Computed values

1. magnesium scandium zirconium telluride MgSc₂ZrTe₆ (space group P3̄1m): r2SCAN+rVV10 total magnetic moment per atom 0.00 μB per atom
2. Ba2HfTaO6 (space group P4/mmm): DFT-r2SCAN total magnetic moment per atom 0.00 μB per atom
3. LiPt4 (space group P63/mmc): DFT-r2SCAN total magnetic moment per atom 0.00 μB per atom
4. iron monoboride (FeB) (space group R3̄m): DFT-r2SCAN total magnetic moment per atom 0.00 μB per atom; vs measured: FeB (FeB type, Pnma): saturation moment per atom = 0.56 μB (bulk magnetic measurements)
5. lead bromide iodide (PbIBr) (space group Pca2₁): HSE06+D3 total magnetic moment per atom 0.00 μB per atom
6. Y2ThIr9 (space group R-3m): DFT-r2SCAN total magnetic moment per atom 0.00 μB per atom
7. titanium carbide Ti₇C₆ (space group R3̄m): DFT-r2SCAN (remark: the magnetic order is undecided) total magnetic moment per atom 0.08 μB per atom
8. zirconium palladium gold carbide Zr₃₃PdAu₁₁C₃₀ (space group P3̄): DFT-r2SCAN total magnetic moment per atom 0.00 μB per atom